PdNi4S8 (palladium nickel sulfide) [F-43m] by HSE (remark: doubtful: it includes the strain energy of another functional's geometry) => formation energy from the elements -0.31 eV atom⁻¹